Calculated properties

At the transition-state theory on RPBE//r2SCAN+rVV10 level, the reaction Si2H6(g) + H* → Si2H5* + H2(g) (exchange with a surface group; the molecule's Si atom gives one of its own H atoms to the leaving group, and takes the surface's) at a surface Si atom on H/Si(110) (1.25 nm² cell) (remark: not checked against measurements) shows a log10(rate/s⁻¹) per free site from the gas at 1 Torr, 400 °C of -12.8, a log10(rate/s⁻¹) per free site from the gas at 1 Torr, 600 °C of -8.9, a log10(rate/s⁻¹) per free site from the gas at 1 Torr, 800 °C of -6.4 and a log10(rate/s⁻¹) per free site from the gas at 1 Torr, 1000 °C of -4.6.